Pd2NiSn (Fm-3m, no. 225) was studied in r2SCAN meta-GGA, where its ΔHf equals -0.30 eV per atom.